Computed values

Calculations on the reaction C2F3O* + H2O → C2HF3O + OH* at a full inhibitor layer of CF3COOH (bound by CF3COOH → C2OF3* + O* + ½ H2; 3.4 per nm²) on bare (110) face of tungsten (1.48 nm² of surface per supercell) with r²SCAN+rVV10 yield a H–C separation at the saddle point for the bond that forms of 1.48 Å, a dTS(O–H) of the bond cleaved in the reaction of 1.16 Å, an O-W interatomic distance at the TS geometry (min. of 3 bonds broken in the reaction) of 2.14 Å, a longest oxygen–tungsten distance in the transition state among the 3 such bonds broken in the reaction of 2.26 Å, a C-W interatomic distance at the TS geometry (min. of 3 bonds broken in the reaction) of 2.20 Å and a longest carbon–tungsten distance in the transition state among the 3 such bonds broken in the reaction of 2.73 Å.

With transition-state theory on rev-vdW-DF2//r²SCAN+rVV10, we obtain for the reaction Ru(tmm)(CO)2* + H2 → RuH(CO)2(tmm·H)* (and then RuC6H8O2 leaves to the gas) on amorphous HfO2 with 6.7 OH per nm², carrying the product of Ru(tmm)(CO)3 → Ru(tmm)(CO)2* + CO (10 Pa gas pressure, 1.19 nm² cell) (remark: not checked against measurements; one patch of a glass that a learned potential made) a common logarithm of the forward reaction rate coefficient (per second, from the adsorbed state) at 250 °C of 5.1.

Calculations on the reaction [C4H9S]* + Ru(cymene)(chd) → [C4H9S]Ru(cymene)* + chd (Ru(cymene)(chd) = (1,3-cyclohexadiene)(p-cymene)ruthenium) at a full inhibitor layer of butanethiol (bound by BuSH → C4H9S* + ½ H2; 5.6 per nm²) on bare TiN(100) (1.78 nm² cell, gas at 10 Pa) with transition-state theory on optB88-vdW//r²SCAN+rVV10 (remark: not checked against measurements; from a constrained structure, not a true saddle; its electronic state is in doubt; the reference layer relaxed to a lower form; with estimated vibrations) yield an Ea(from adsorbed state, 250 °C) in the Arrhenius rate law of 6.65 eV, a common logarithm of the forward reaction rate coefficient (per second, from the adsorbed state) at 250 °C of -51.4 and a log10 of the reaction probability per surface collision at 250 °C of -64.2.

Calculations on H2O adsorbed on a full inhibitor layer of butyl(dimethylamino)dimethylsilane (bound by SiMe2(nBu)(NMe2) → SiC8H20N* + ½ H2; 1.9 per nm²) on bare (0001) face of ruthenium (10 Pa gas pressure, 1.57 nm² cell) with transition-state theory on r²SCAN+rVV10 (remark: this method missed its lab check on layers' densities and losses) yield a log10 of the equilibrium fractional coverage of the molecular (non-dissociated) precursor state at 250 °C, ignoring its reactions of -7.7.